{"compound": "OH-terminated α-cristobalite SiO₂(101), 4.9 single SiOH/nm²", "system": "reaction O-Ta(NMe2)4* + OH → O-Ta(NMe2)3(OH)* + NMe2 (ligand's substitution by a radical; following O-H* + Ta(NMe2)5 → O-Ta(NMe2)4* + HNMe2; the grafted Ta is bonded to one O of the surface), 1.63 nm² slab cell", "method": "HSE06-D3(BJ)//r2SCAN+rVV10", "remark": "not checked against measurements", "overall reaction energy, from separated reactants to separated products [eV]": -1.70, "reaction energy excluding product desorption (separated reactants to adsorbed products) [eV]": -1.96, "desorption energy E_des (gaseous product) [eV]": 0.26}
{"compound": "aqueous [Sn(HPO4)(OH)3(H2O)2]⁻", "system": "octahedral, singlet, ligand bound by 1 phosphoryl O, protonated at phosphoryl O; ligand, in any protonation state: phosphate", "method": "ωB97M-V/SMD//B3LYP-D4 with no outer waters", "partial charge on Sn from IAO population analysis [e]": 1.96, "Σq_IAO over the HPO₄ ligand [e]": -1.42, "mean IAO partial charge on the OH ligands [e]": -0.58, "average IAO charge per water ligand [e]": 0.10, "intrinsic atomic orbital (IAO) charge of the most positive hydrogen [e]": 0.432}
{"compound": "CoSi₂ (cobalt disilicide)", "space_group": "Fm3̄m", "system": "random substitution of cobalt by nickel, 17% of Co sites, equivalent to 5.8 per 100 total lattice sites", "method": "r2SCAN on PBEsol geometries", "DOS at EF [states/(eV atom)]": 0.27}
{"compound": "bare TiN(100)", "system": "surface Ti atom (bonded to 5 N, and to B of the adsorbate; 0.1 Å below the adsorbate-free surface's top heavy atom) beside the adsorbed product of the step BCl3 → BCl2* + Cl*, coverage 0.86 per nm²", "method": "r2SCAN+rVV10", "remark": "the product may have lower forms", "min. Ti-N bond distance [Å]": 2.04, "longest Ti–N bond [Å]": 2.22, "bond length between surface Ti and adsorbate B [Å]": 2.28}
{"compound": "short-circuited Mo(110)/wurtzite Al₀.₆₇Sc₀.₃₃N(0001)/Mo(110) capacitor", "system": "8 cation planes thick, ordered alloy with zigzag chains of the rarer cation, bcc Mo strained to fit the film, abrupt single-domain model, with Sc in place of all the outermost cations at its top interface, polarized toward the top interface, at the interface that the polarization points toward", "method": "r2SCAN+rVV10", "remark": "not checked against measurements", "areal number density of film Sc to electrode Mo contacts [per nm²]": 33.8, "minimum distance between Sc in the film and Mo in the electrode [Å]": 2.97, "average contact length d_avg from scandium in the film to molybdenum in the electrode [Å]": 3.40}
{"compound": "SrF₂ (strontium fluoride)", "space_group": "Fm3̄m", "system": "mode I cleavage on (110), fluorite structure, cleaved between atomic layers 2.05 Å apart, both surfaces terminated by Sr and F", "method": "r2SCAN meta-GGA", "cleavage stress σ at an opening of 1.05 Å (unrelaxed) [GPa]": 7.36, "cleavage stress σ at an opening of 1.4 Å (unrelaxed) [GPa]": 5.07, "cleavage stress σ at an opening of 1.9 Å (unrelaxed) [GPa]": 2.78, "cleavage stress σ at an opening of 2.6 Å (unrelaxed) [GPa]": 1.09, "cleavage stress σ at an opening of 3.6 Å (unrelaxed) [GPa]": 0.30}
{"compound": "SiH₄ on the Si-terminated (112) surface of tetragonal WSi₂ bearing 4.8 CH₃ species per nm²", "system": "simulation cell of 1.24 nm² in the surface plane", "method": "rev-vdW-DF2", "intra-adsorbate Si–H bond length [Å]": 1.49}
{"compound": "initial complex of CoCl₂ with SiH₂I₂ on the gas-phase ligand-exchange pathway to CoClI + SiH₂ClI", "system": "spin multiplicity 4", "method": "r2SCAN-D4//ωB97X-D3(BJ)", "remark": "not checked against measurements", "relative enthalpy at 298 K (vs. separated reactants) [kJ mol⁻¹]": -52.1}
{"compound": "a Si dangling bond (backed by three C) near the interface of SiO2 on the polar faces of 4H-SiC", "system": "0.8 Å into the 4H-SiC from interface 1, the Si face, (0001), of 4H-SiC against SiO2, total charge 0, reaction: Si-F + H2O → Si-OH + HF", "method": "r2SCAN + transition-state theory with a kT/h prefactor", "remark": "one path at one site in one model; not checked against measurements", "decadic logarithm of the forward rate constant in 1/s, corrected for zero-point energy, at 125 °C": -19.8, "decadic logarithm of the forward rate constant in 1/s, corrected for zero-point energy, at 400 °C": -6.2, "log10(k_rev/s⁻¹) with zero-point energy correction at 125 °C": -14.7, "log10(k_rev/s⁻¹) with zero-point energy correction at 400 °C": -3.2}
{"compound": "c-silicon", "system": "gold-tellurium pair (Au(Si)–Te(Si)), charge +1, spin 1, about C3v symmetry, nucleus: Si with 4 Si at 2.34 to 2.36 Å, 5.79 Å from the atom with the most spin, mean of 3 alike", "method": "PBEsol on HSE06 geometries", "remark": "the ground state is unsure", "net spin within the atom's Voronoi cell [electrons]": 0.022}
{"compound": "reactant complex of the gas-phase ligand exchange Ti(N(CH3)2)2Cl2 + AlH3 → TiH(N(CH3)2)2Cl + AlH2Cl", "system": "total electron spin 0", "method": "ωB97X-D3(BJ)", "titanium–chlorine distance for the bond that the reaction cleaves [Å]": 2.23, "Mayer bond order (MBO) of the Ti–Cl bond cleaved during the reaction": 1.15, "aluminum–hydrogen distance for the bond that the reaction cleaves [Å]": 1.68, "Mayer bond order (MBO) of the Al–H bond cleaved during the reaction": 0.53, "distance between the Ti and H atoms that become bonded in the reaction [Å]": 1.92, "titanium-hydrogen bond order from Mayer analysis for the bond that the reaction forms": 0.42}
{"compound": "H-free a-SiO_xC_y with 9 at.% C (cell composition Si₄₂C₁₀O₆₄)", "system": "reaction Si-O + HBr → Si-Br + H-O of one molecule with one Si-O bond, at the TS for a typical Si–O bond with length 1.66 Å and Si–O–Si angle 129°, attacked Si having 3 O and 1 C neighbors, leaving O having 2 Si", "method": "r2SCAN+rVV10", "remark": "the glass is a bond-switching model; the attacked bond doesn't fully break", "Bader effective charge of the Si being attacked [e]": 3.00, "Bader charge on the leaving O atom [e]": -1.55, "Bader charge q of the Br from the incoming molecule [e]": -0.60, "Bader charge on the transferred H atom [e]": 0.64}
{"compound": "amorphous SiO₂ with a monoclinic HfO₂(001) overlayer", "system": "O atom (bonded to 2 Hf at 1.90 to 1.92 Å with an angle of 141°; 2.7 Å from the defect's centre; 0.7 Å into the monoclinic HfO2 from the interface) at an O vacancy (charge 0; 3.4 Å into the monoclinic HfO2 from the interface) in a stack", "method": "r2SCAN ΔSCF on HSE06 geometries", "remark": "atoms' shifts narrowly missed their lab check; one small model of the interface", "ΔEB(O 1s) relative to the same atom in the defect-free system [eV]": -0.04}
{"compound": "GaAs (F-43m) with Sn on 3.12% of the As sites (6.9×10²⁰ cm⁻³)", "system": "periodic array of neutral dopants, at the undoped r2SCAN lattice, no spin-orbit coupling", "method": "TASK on r2SCAN geometries", "remark": "not checked against measurements", "energy of the lowest VBM-derived level in the doped crystal relative to the undoped VBM [eV]": -0.571, "weight of the lowest split VBM level in the spectral function [%]": 19, "doping-induced shift of the second-lowest sublevel of the split valence band edge [eV]": 0.253, "spectral weight of the second-lowest sublevel of the split valence band edge [%]": 80}
{"compound": "W(CO)₄ → W(CO)₃ + CO (gas phase)", "method": "CCSD(T)//ωB97X-D3(BJ)", "remark": "not checked against measurements", "bond dissociation energy at 0 K [eV]": 1.78}
{"compound": "beta-Ga2O3", "space_group": "C2/m", "system": "Zn on Ga's site next to interstitial H, on the Ga site with 4 O neighbours at a mean 1.84 Å, net spin 1 μB at charge +1 and 0 μB at charge 0", "method": "HISS", "remark": "the host also self-traps holes; such barriers missed their lab check, and real ones can be far lower", "classical barrier to hole trapping by the defect in charge state 0, from configuration-coordinate curves [eV]": 0.00, "Marcus barrier for hole capture in charge state 0 [eV]": 0.01}
{"compound": "amorphous In-Ga-O with In:Ga = 2:1", "system": "In atom (bonded to 6 O; 2.64 Å from the defect) at an O vacancy (charge 0; the missing O was bonded to 2 In and 1 Ga; nearest metals In at 1.6 Å, Ga at 1.7 Å, In at 2.6 Å, In at 3.3 Å and In at 3.6 Å)", "method": "LAK on r2SCAN geometries", "remark": "such values missed their lab check, which had only other elements; a learned potential made the glass", "¹¹⁵In NQCC (C_Q) [MHz]": -315}
{"compound": "zincblende gallium arsenide", "system": "copper-lithium pair (Cu(Ga)–Liᵢ), ground-state configuration in each charge state", "method": "DD-r2SCAN", "acceptor ionization energy (0/-1) [eV]": 0.21, "linear pressure coefficient of ε(0/-1) − E_VBM [meV/GPa]": 0, "pressure coefficient of EC − ε(0/-1) [meV/GPa]": 114}
{"compound": "amorphous In-Ga-O with In:Ga = 1:2", "system": "Ga atom (neighbours O at 1.82, 1.95, 2.05 and 2.18 Å; H at 1.54 Å; nearest metal Ga at 2.74 Å; 1.54 Å from the defect) at an O vacancy holding one H (charge -1; as H on metal; the missing O was bonded to 1 In and 2 Ga; nearest metals Ga at 1.5 Å, In at 1.6 Å, Ga at 2.3 Å, Ga at 3.3 Å and In at 3.4 Å)", "method": "r2SCAN meta-GGA", "remark": "not checked against measurements; a learned potential made the glass; metals trap two of the electrons, and in HSE06 such forms are almost never as stable as charge +1; without the cell's charged background, about 0.2 eV higher per unit of positive charge; with the core hole its sign may differ", "initial-state Ga 1s core-level shift (CLS) from the mean Ga binding energy in the defect-free film [eV]": 0.35, "initial-state Ga 1s core-level binding energy shift relative to the same atom in the defect-free structure [eV]": 0.05}
{"compound": "aqueous cleavage of the Ge-Ge bond of GeH3-GeH3 (a cluster model of germanium) by F⁻ with NH4⁺", "system": "3 additional explicit water molecules, 1 M preassociated etchant, direct pathway without adduct formation", "method": "PBE0-D3(BJ)/SMD//B3LYP-D4", "remark": "this method missed its lab check; ωB97M-V's barriers for Ge and SiGe are far above those from measured etch rates", "Gibbs free energy barrier at 25 °C (largest rise from the reactants or any preceding minimum) [kJ mol⁻¹]": 151.1, "lg(k/s⁻¹) per bond from Eyring theory at 25 °C and c(preassociated etchant) = 1 mol/L": -13.7}
{"compound": "NH₂/NH-terminated β-Si₃N₄(0001) (6.0 NH₂ nm⁻², 6.0 NH nm⁻²)", "system": "band of the N-C stretch of CH3 bonded to N (mixed with the C-C stretch of CH3 bonded to C; the 3rd highest in wavenumber of 3 such; 2 modes per cell) at the reacting site after the step N-H* + Hf(NEtMe)4 → N-Hf(NEtMe)3* + HNEtMe, lateral cell size 1.5 nm²", "method": "r2SCAN+rVV10", "remark": "the product may have lower forms", "bond length averaged over the stretching bonds [Å]": 1.457, "longitudinal Cartesian force constant between the bonded atoms [eV/Å²]": 18.8, "share of the assigned vibration in the band [%]": 40}
{"compound": "sapphire (aluminum oxide)", "system": "nitrogen-copper pair (N(O)–Cuᵢ), charge +1, spin 1/2, about C1 symmetry, nucleus: Al with 5 O at 1.83 to 2.12 Å and 1 N at 1.88 Å, 2.8 Å from the atom with the most spin", "method": "HSE06 hybrid DFT", "remark": "the isotropic part lacks core polarization", "smallest-magnitude principal value of the ²⁷Al hyperfine tensor [MHz]": -6.40, "intermediate-magnitude principal value of the ²⁷Al hyperfine tensor [MHz]": -7.76, "largest-magnitude principal value of the ²⁷Al hyperfine tensor [MHz]": -8.38}
{"compound": "a-InGaZnO₄ with 6.9 OH/nm²", "system": "etch step *Zn + *OH + HF(g) + NH3(g) → *Zn-F + H2O(g) + NH3(g) (HF turning OH into H2O, with NH3 as the proton's relay, with its F going to Zn), lateral cell area of 1.16 nm²", "method": "r2SCAN+rVV10", "remark": "one patch of a glass that a learned potential made; the saddle covers only a later part of the step; the surface is metastable, as it has a lower form", "r(O-Zn) at the TS, bond broken [Å]": 3.56, "lower bound on the barrier's imaginary frequency along the reaction coordinate at the transition state [1/cm]": 201}
{"compound": "amorphous In-Ga-Zn oxide (In:Ga:Zn = 2:1:3)", "system": "12 O atoms (those within 4 Å of the defect) at an O vacancy holding one H (charge +1; as H on metal; the missing O was bonded to 2 In and 2 Zn; nearest metals Zn at 2.0 Å, In at 2.3 Å, In at 2.3 Å, Zn at 3.0 Å and Zn at 3.1 Å)", "method": "r2SCAN meta-GGA", "remark": "not checked against measurements; a learned potential made the glass; without the cell's charged background, about 0.2 eV higher per unit of positive charge", "initial-state ⟨EB(defect) − EB(no defect)⟩ for the O 1s level of the same atoms [eV]": 0.15}